Simulation summary

Compound  Space group  Theory  Result
ZnAg2Ba2O2Se2  No. 64  r2SCAN + SOC  intrinsic conductivity per unit relaxation time (σ/τ) at T = 900 K 0.00066 ×10¹⁸ per Ω m s
Al4CoLa  No. 51  HSE06 + SOC  conductivity-to-relaxation-time ratio (undoped, a direction, 300 K) 53 ×10¹⁸ per Ω m s; conductivity-to-relaxation-time ratio (undoped, a direction, 600 K) 62 ×10¹⁸ per Ω m s; conductivity-to-relaxation-time ratio (undoped, a direction, 900 K) 72 ×10¹⁸ per Ω m s; intrinsic σ/τ along b at room temperature 44 ×10¹⁸ per Ω m s; intrinsic σ/τ along b at 600 K 50 ×10¹⁸ per Ω m s; intrinsic σ/τ along b at 900 K 59 ×10¹⁸ per Ω m s